Calculated properties

CrRuFeAl [F-43m, no. 216]
functional: DFT (PBEsol)
remark: doubtful: two programs disagree under PBEsol
imaginary refractive index (589 nm): 4.900
imaginary refractive index (193 nm): 1.822

A15 trimolybdenum silicide [Pm-3n, no. 223]
functional: DFT (r2SCAN)
remark: doubtful: two programs disagree under PBEsol
imaginary refractive index (589 nm): 3.642

tantalum phosphide [Cmcm, no. 63], (001) plane strained biaxially by +2%
functional: DFT (r2SCAN)
remark: doubtful: two programs disagree under PBEsol
imaginary refractive index (589 nm): 2.567

Cr4Mo3 [C2/m, no. 12], (001) plane strained biaxially by +2.25%
functional: DFT (PBEsol)
remark: doubtful: two programs disagree under PBEsol
imaginary refractive index (589 nm): 4.195
imaginary refractive index (193 nm): 2.600

CuNbO3 [P21/c, no. 14]
functional: DFT (r2SCAN)
remark: doubtful: two programs disagree under PBEsol
imaginary refractive index (589 nm): 1.386

Ag2HgSnS2Se2 [Amm2]
functional: DFT (PBEsol)
remark: doubtful
imaginary refractive index (589 nm): 0.971

Ir8Ni [I4/mmm]
functional: DFT (PBEsol)
remark: doubtful: two programs disagree under PBEsol
imaginary refractive index (589 nm): 5.830
imaginary refractive index (193 nm): 1.987

Cd4ZnS5 [I-4m2, no. 119], (001) in-plane biaxial strain of -2.4%, no out-of-plane cell relaxation
functional: DFT (PBEsol)
remark: doubtful
imaginary refractive index (589 nm): 0.254